Ge–H cleavage through NH3-assisted water attack on GeH3-H in aqueous solution, microsolvated by 3 additional H2O, c(etchant) = 1 mol/L, direct path without an adduct
functional: PBE0-D3(BJ)/SMD//B3LYP-D4
remark: this method missed its lab check
Gibbs energy of the reactant complex relative to the separated reactants (25 °C): 26.4 kJ/mol
Gibbs energy of the transition state relative to the separated reactants (Ge-O forms, Ge-H breaks and H transfer, 25 °C): 137.3 kJ/mol
Gibbs energy of the product complex relative to the separated reactants (25 °C): 26.9 kJ/mol

β-ZrF4(-111), reaction Zr* + 4 F* + 4 Ga(NMe2)3(g) → Zr vacancy + Zr(NMe2)4(g) + 4 GaF(NMe2)2(g) at a top Zr atom (originally bonded to 6 F), 1.80 nm² cell
functional: ωB97M-V//r²SCAN+rVV10
remark: r2SCAN+rVV10 missed its lab check on which materials etch
overall reaction energy per atom removed: 4.88 eV

a shorted capacitor of polar (Pca21) ZrO2 (111) between Ru(0001) electrodes, 6 cation planes thick, hcp Ru strained to fit the film, abrupt single-domain model, polarization counted from cubic fluorite, with 1/2 O removed and 1/2 F added for each outermost cation at its top interface, polarized toward the top interface
functional: PBEsol on r²SCAN+rVV10 geometries
remark: not checked against measurements
shift of the top interface's electron barrier from the stoichiometric interface's: -0.11 eV

corundum (Al2O3), Ga on the Al site paired with a missing O atom, charge -1, spin 1/2, about C1 symmetry, nucleus: O with 4 Al at 1.85 to 2.02 Å, 2.96 Å from the atom with the most spin
functional: PBEsol on HSE06 geometries
isotropic ¹⁷O hyperfine coupling a: -41.6 MHz
axial ¹⁷O hyperfine coupling b (A∥ = a + 2b): -5.52 MHz
quadrupole coupling eQVzz/h of ¹⁷O: 2.51 MHz
net spin on the atom (in its Voronoi cell): 0.044 electrons

α-quartz GeO2 in P3121, Ti on Ge's site, charge +1, spin 1/2, about C1 symmetry, nucleus: O with 1 Ge at 1.76 Å and 1 Ti at 1.76 Å, 2.88 Å from the atom with the most spin
functional: r²SCAN on HSE06 geometries
remark: a lower, rearranged state exists; in a test radical the isotropic part was over 25% off the all-electron value
isotropic ¹⁷O hyperfine coupling a: -5.68 MHz
axial ¹⁷O hyperfine coupling b (A∥ = a + 2b): -7.32 MHz

the aqueous reaction CH3C(O)OOH + SiF3(SiF3) → CH3COOH + SiF3(OSiF3), undissociated molecules at 1 mol/L in pure water, no explicit solvent
functional: r²SCAN-D4/SMD//B3LYP-D4
remark: checked against only a few measurements
Gibbs energy of reaction at 25 °C: -572.4 kJ/mol

amorphous oxide with a metal composition of In:Ga:Zn = 2:1:3, O atom (bonded to 2 In and 2 Zn; 3.00 Å from the defect) at interstitial H (charge -1; as H on metal; nearest metals Zn at 1.7 Å, Zn at 1.7 Å, Zn at 2.6 Å, Zn at 2.7 Å and Zn at 3.0 Å)
functional: LAK on r²SCAN geometries
remark: such values missed their lab check; a learned potential made the glass; usually not the lowest form at this charge; includes a lasting rearrangement of the glass
quadrupole coupling C_Q of ¹⁷O: 2.13 MHz

stack of two α-In2Se3-type In2S3 quintuple layers in the AcBbA BcCaB configuration with their tetrahedrally coordinated sides toward the van der Waals gap, at 2 GPa vertical pressure, sites listed from the bottom up, capitals for anions
functional: rev-vdW-DF2
remark: not checked against measurements; a layer's own planes slip at some shifts, so it may keep its form only by symmetry
interlayer spacing between the facing atomic planes: 2.681 Å
electrostatic potential step (vacuum above minus below): 16.0 mV
interlayer shear mode of rigid layers: 21.2 cm-1
interlayer breathing mode of rigid layers: 36.6 cm-1
mean electrostatic potential at the upper layer's atoms minus the lower's: 16.4 mV